Within DFT (PBEsol), a (100)-oriented Mn2GdSi2 surface (I4/mmm) (5.8 Å thin film) is found to have a calculated band gap of 0.00 eV.
Within MACE-MPA-0 (machine-learned potential), an I-on-Se substitution (next to 3 Nb) in MoNbS2Se2 (P3m1) (1 of 8 replaced) (remark: doubtful: it includes the strain energy of another functional's geometry) is found to have a substitution energy of 0.45 eV.
Within DFT (PBEsol), the (100) surface of Sc2Mn2Ga2C (C2/m) (13.0 Å film) (remark: doubtful) is found to have a density of states within about 0.2 eV of the Fermi level of 0.626 states/eV per atom, a spin polarisation near the Fermi level of -3.54 % and a largest spin moment on one atom of 2.677 μB.
Within hybrid DFT (HSE06), a (100)-oriented Zn4RuSc2 surface (P4/nmm) (6.7 Å thin film) is found to have a work function of 3.98 eV.
Within DFT (r2SCAN), ordered Sn0.5Si0.3Ge0.2 (Cm) is found to have a volume of 27.7 Å³/atom.
Within r2SCAN-L, a Mo-on-W substitution in WMnN2 (P63/mmc) (1 of 8 replaced) (remark: doubtful: it includes the strain energy of another functional's geometry) is found to have a substitution energy of -0.29 eV.
a (100)-oriented ordered GaAs0.4Sb0.6 surface (I-4m2) (4.2 Å thin film) was studied in GAM (remark: doubtful: it includes the strain energy of another functional's geometry), where its surface energy equals 0.28 J/m2.
ordered BeSi0.5Ge0.5P0.5Sb0.5As (P1) was studied in MACE-MPA-0 (machine-learned potential), where its volume equals 20.3 Å³/atom.